Simulation summary

Q: What does r2SCAN meta-GGA give for CsNaAc2O4 (space group Cmcm)?
A: The n-type DOS effective mass is 1.0 m₀, the effective DOS Nc (T = 300 K) is 2.6e+19 cm^-3, the splitting between the lowest and second-lowest conduction bands is 0.27 eV, the effective mass of a hole (m*h) is 4.2 m₀, the valence band DOS mass is 6.3 m₀ and the effective density of states at the valence band edge at 300 K is 3.9e+20 cm^-3.

Q: What does r2SCAN meta-GGA give for orthorhombic RbLi2P (space group #59)?
A: The n-type DOS effective mass is 0.33 m₀, the effective DOS Nc (T = 300 K) is 4.7e+18 cm^-3, the splitting between the lowest and second-lowest conduction bands is 0.93 eV, the effective mass of a hole (m*h) is 0.68 m₀, the valence band DOS mass is 1.5 m₀ and the effective density of states at the valence band edge at 300 K is 4.8e+19 cm^-3.

Task: estimate the r2SCAN meta-GGA result for orthorhombic rubidium cyanate (RbOCN) (space group #46).
Answer: n-type DOS effective mass 0.57 m₀, effective DOS Nc (T = 300 K) 1.1e+19 cm^-3, splitting between the lowest and second-lowest conduction bands 2.30 eV, effective mass of a hole (m*h) 4.2 m₀, valence band DOS mass 5.1 m₀ and effective density of states at the valence band edge at 300 K 2.9e+20 cm^-3

Q: What does r2SCAN meta-GGA give for monoclinic Al2VS4 (space group #12)?
A: The n-type DOS effective mass is 1.4 m₀, the effective DOS Nc (T = 300 K) is 4.2e+19 cm^-3, the splitting between the lowest CB and the next like-spin CB is 0.11 eV, the effective mass of a hole (m*h) is 1.8 m₀, the valence band DOS mass is 2.7 m₀ and the effective density of states at the valence band edge at 300 K is 1.1e+20 cm^-3.